formula, symmetry, case, theory, remark, result
clean (101) face of TiO2 in the anatase structure, -, "surface Ti atom (bonded to 5 O, and to Cl of the adsorbate; 0.6 Å below the adsorbate-free surface's top heavy atom) beside reacted SiHCl3 (split into Cl2HSi (on O and Ti) and Cl (on Ti)), coverage 0.86 per nm²", PBEsol ΔSCF on r²SCAN+rVV10 geometries, "its lab check passed, but had no case like this; its calibration, in a metal, may not carry over; other products may be lower; less sure for a transition metal in a compound", binding energy Eb of the titanium 2p3/2 level with respect to the vacuum level of the surface without adsorbates (calibrated to one measured line) 463.14 eV
zincblende GeSi, -, "Pd_Si defect, an ordered alloy, charge +1, spin 1/2, about C3v symmetry, nucleus: Ge with 3 Si at 2.39 to 2.42 Å and 1 Pd at 2.45 Å, 4.06 Å from the atom with the most spin, mean of 3 alike", DD-PBE0 on HSE06 geometries, "sensitive to the k-mesh; rough, as it's sensitive to the k-mesh; the isotropic part lacks core polarization", isotropic ⁷³Ge hyperfine constant -4.30 MHz; ⁷³Ge dipolar hyperfine constant T (A∥ = a_iso + 2T) -1.60 MHz
Ga vacancy near the Si3N4 interface on both polar faces of Al0.25Ga0.75N, -, "3.9 Å into the Al0.25Ga0.75N from interface 2, the N face, (000-1), of Al0.25Ga0.75N against Si3N4, at a site bonded to 4 N, Fermi level at the VBM of Al0.25Ga0.75N, against α-Ga", HISS, one site in one model; a hybrid's energy for a metal is a doubtful reference; not checked against measurements, E_form(q = +1) 6.10 eV; E_form(q = 0) 7.63 eV
amorphous In-Zn oxide (In:Zn = 2:1), -, "Zn atom (bonded to 5 O; to 4 O without the defect; 3.82 Å from the defect) at interstitial H (charge +1; as a hydroxyl; nearest metals Zn at 2.4 Å, Zn at 2.5 Å, Zn at 2.5 Å, In at 2.8 Å and Zn at 2.9 Å)", r2SCAN, such values missed their lab check; a learned potential made the glass, ⁶⁷Zn NMR quadrupolar coupling parameter C_Q 20.7 MHz; electric field gradient asymmetry parameter 0.53
"amorphous mixed oxide of indium, gallium and zinc in the atomic proportions 1:1:2", -, "O atom (bonded to 1 In and 2 Zn; 1.73 Å from the defect) at interstitial H (charge +1; as a hydroxyl; nearest metals Zn at 2.5 Å, Zn at 2.5 Å, In at 2.7 Å, In at 2.7 Å and In at 2.7 Å)", LAK on r²SCAN geometries, such values missed their lab check; a learned potential made the glass; includes a lasting rearrangement of the glass, ¹⁷O NMR quadrupolar coupling parameter C_Q 3.42 MHz
wurtzite AlN, P63mc, "(Hf_Al–Ga_Al) defect complex, charge -1, atom: N with 3 Al at 1.79 to 1.95 Å and 1 Hf at 2.02 Å, 2.0 Å from the defect", PBEsol ΔSCF on r²SCAN geometries, such values missed their lab check, ΔBE(N 1s) vs. defect-free bulk -1.95 eV
"hydroxylated, reconstructed SrO-terminated (001) surface of tetragonal SrTiO3, with OH bridging two Sr and lattice OH, after adsorbing 5.0 HF per nm²", -, 1.21 nm² cell, HSE06//r²SCAN+rVV10, "a rebuilt layer, which a real surface needn't reach", vacuum-referenced VBM of the slab's upper half -6.37 eV; conduction band minimum of the slab's upper half relative to vacuum -2.65 eV
reaction Mo(C6H6)2* + O* → Mo(cyclo[CCHCHCHCHCH])(C6H6)* + OH* on Mo(110) precovered with 9.1 O per nm², -, 1.75 nm² cell, harmonic transition-state theory on RPBE//rev-vdW-DF2, "the barrier may be far too high, as the path may not begin at the reactant's lowest pose; may be too fast, as any rise to the separated fragments isn't counted", "log10 of the forward rate coefficient in s⁻¹ per surface site at 200 °C, for unit coverages of the reactants -2.4; log10 of the forward rate coefficient in s⁻¹ per surface site at 300 °C, for unit coverages of the reactants 0.2; log10 of the forward rate coefficient in s⁻¹ per surface site at 400 °C, for unit coverages of the reactants 2.1"